We ran DFT (r2SCAN) on MnPt2 in Immm (remark: not the ground state) and found that its electronic density of states near the Fermi level (within about 0.2 eV) is 0.928 states/eV per atom, its average electron speed at the Fermi level is 3.800 10⁵ m/s, its near-E_F spin polarization is 25.89 % and its largest single-site spin moment (m_max) is 4.078 μB.
When monoclinic OsTlOCl4 in C2/m (+2% biaxial strain in the (100) plane) is calculated with HISS, the electronic density of states near the Fermi level (within about 0.2 eV) is 0.276 states/eV per atom.
We ran revTPSS on 1T-palladium diselenide (+0.75% shear strain between [0001] and [1-100]) and found that its electronic density of states near the Fermi level (within about 0.2 eV) is 0.398 states/eV per atom, its average electron speed at the Fermi level is 5.463 10⁵ m/s, its strain-induced change in total energy is 0.084 meV per atom and its σ_shear is 0.148 GPa.
When tetragonal NbPd4 in I4/m (-0.5% biaxial strain in the (001) plane) is calculated with LAK, the electronic density of states near the Fermi level (within about 0.2 eV) is 0.674 states/eV per atom.
When Ti3Ir2PtAl3 in P-62m is calculated with BLYP, the electronic density of states near the Fermi level (within about 0.2 eV) is 0.344 states/eV per atom.
When hexagonal Ti2WCu6 in P6/mmm is calculated with hybrid DFT (HSE06), the electronic density of states near the Fermi level (within about 0.2 eV) is 0.278 states/eV per atom.
We ran WC on tetragonal Zr2Ti2PbSn in I4mm and found that its electronic density of states near the Fermi level (within about 0.2 eV) is 1.150 states/eV per atom.
We ran rVV10 on monoclinic Sr2CuI6 in C2/m and found that its electronic density of states near the Fermi level (within about 0.2 eV) is 0.648 states/eV per atom, its near-E_F spin polarization is -15.42 % and its largest single-site spin moment (m_max) is 0.255 μB.
We ran AM05 on orthorhombic Mg2Pd2Al in Immm (+0.5% uniaxial strain along [001]) and found that its electronic density of states near the Fermi level (within about 0.2 eV) is 0.380 states/eV per atom.
When ZrNi6Al in P4/mmm (at 4 GPa) is calculated with r2SCAN+SOC, the electronic density of states near the Fermi level (within about 0.2 eV) is 0.695 states/eV per atom.
We ran DFT (PBEsol) on cubic BaSrCaFeSe6 in F-43m and found that its electronic density of states near the Fermi level (within about 0.2 eV) is 0.789 states/eV per atom, its near-E_F spin polarization is -42.17 % and its largest single-site spin moment (m_max) is 1.872 μB.
When cubic GdRu2 in Fd-3m is calculated with DFT (r2SCAN) (remark: not the ground state), the electronic density of states near the Fermi level (within about 0.2 eV) is 1.016 states/eV per atom, the near-E_F spin polarization is -23.13 % and the largest single-site spin moment (m_max) is 7.158 μB.
We ran hybrid DFT (HSE06) on 1T-silicon ditelluride and found that its electronic density of states near the Fermi level (within about 0.2 eV) is 0.314 states/eV per atom and its average electron speed at the Fermi level is 5.581 10⁵ m/s.
We ran hybrid DFT (HSE06) on tetragonal HfWCu in P4/nmm and found that its electronic density of states near the Fermi level (within about 0.2 eV) is 0.355 states/eV per atom, its G_VRH is 85.97 GPa, its Young's modulus (Voigt–Reuss–Hill average) is 222.2 GPa, its single-crystal elastic constant C11 is 302.3 GPa, its single-crystal elastic constant C12 is 128.6 GPa and its single-crystal elastic constant C13 is 115.5 GPa.
When orthorhombic RhB2 in Pmmn is calculated with WC, the electronic density of states near the Fermi level (within about 0.2 eV) is 0.471 states/eV per atom.
When orthorhombic ordered Zr1.5Ti1.5Te2 in Amm2 (-1% uniaxial strain along [100]) is calculated with r2SCAN+D3(BJ) (remark: doubtful), the electronic density of states near the Fermi level (within about 0.2 eV) is 0.464 states/eV per atom.